Simulation summary

* orthorhombic ordered K0.75Na0.25Ge [Cmcm, No. 63], temperature: 300: r²SCAN share of the heat-carrying phonons' scattering that is by four-phonon collisions at 300 K by the Boltzmann equation in r2SCAN 16 %, free path beyond which half of the heat is carried at 300 K by the Boltzmann equation in r2SCAN 2.3 nm
* hexagonal LaAcBr6 [P-6, No. 174], temperature: 300: r2SCAN+rVV10 share of the heat-carrying phonons' scattering that is by four-phonon collisions at 300 K by the Boltzmann equation in r2SCAN 5 %, free path beyond which half of the heat is carried at 300 K by the Boltzmann equation in r2SCAN 16.0 nm